Computed values

Ag substituting for Ru at the Σ3 (112)[1-10] symmetric tilt grain boundary in CsCl-type RuAl, solute coverage 4.59 atoms/nm² by r2SCAN meta-GGA (remark: the solute's site lies off the boundary plane) -> shortest Ag-Al distance 2.58 Å, shortest Ag-Ru distance 2.98 Å, Bader charge of the Ag solute -1.13 e, expansion normal to the boundary, relative to the clean one 0.15 Å
L12 Al3Sc Σ5 (210)[001] symmetric tilt boundary with Ag replacing Sc, solute coverage 0.89 atoms/nm² by r2SCAN meta-GGA -> shortest Ag-Al distance 2.60 Å, shortest Ag-Sc distance 2.91 Å, expansion normal to the boundary, relative to the clean one 0.00 Å